Simulation summary

We ran HSE06 hybrid DFT on FeCuO3 (space group R-3) (remark: not the ground state; doubtful: it includes the strain energy of another functional's geometry) and found that its E_form is -0.77 eV atom⁻¹. When a two-dimensional crystal of ordered WS1.5Se0.5 (space group Cm) (2-layer slab) is calculated with rev-vdW-DF2 (remark: doubtful), the ionization energy is 5.80 eV. We ran HISS on the (001) face of MgSnGe2O6 (space group C2/c) (8.0 Å thick layer) and found that its calculated Eg is 4.10 eV. We ran r2SCAN meta-GGA on the (100) face of TaNb2Si2 (space group P4/mbm) (6.7 Å thick layer) and found that its work function is 4.30 eV.